Q: What does r2SCAN meta-GGA give for the (11-2) surface of AcInBiSb (P2_1/m, #11)?
A: The work function is 3.73 eV.